## Tb4CuAl12 (Im-3m)
linear response in r2SCAN results
electron-phonon coupling strength: 0.26

## BS (P2/m, monoclinic), temperature: 300
r2SCAN meta-GGA results
mean κ$_{lat}$ at 300 K with no phonon–isotope scattering (r2SCAN phonon BTE): 38.52 W m⁻¹ K⁻¹
four-phonon scattering fraction for heat-carrying modes at 300 K from the Boltzmann transport equation with r2SCAN: 3.0 %
phonon mean free path at 50% cumulative lattice thermal conductivity at 300 K (BTE, r2SCAN): 83.3 nm

## MgCd4S5 (I-4)
a fit to the RPA's screening (on r2SCAN's bands) results
inverse screening length μ: 1.22 Å⁻¹

## ScLuO$_{3}$ (R$\bar{3}$, rhombohedral)
r2SCAN, Reuss's bound at 300 K results
r2SCAN Reuss-averaged bulk modulus at 300 K: 168.5 GPa

## Hg$_{3}$Ba$_{5}$ (P6$_{3}$/mcm, hexagonal)
r2SCAN meta-GGA results
ρ: 6.25 g/cm³
formation energy ΔE$_{cp}$ relative to the most competing phases: 56 meV/atom
cohesive energy: 1.86 eV per atom
electronic DOS g(E$_{F}$): 0.58 per eV per atom

## NaCl-type ThSb
r2SCAN meta-GGA results
net magnetization: 0.0 μ_B/atom

## Be$_{2}$W (I4/mmm, tetragonal)
r2SCAN meta-GGA results
net magnetization: 0.0 μ_B/atom

## SnNa$_{2}$Cl$_{4}$ (Fmm2, orthorhombic)
r2SCAN+rVV10 results
formation energy ΔE$_{cp}$ relative to the most competing phases: 44 meV/atom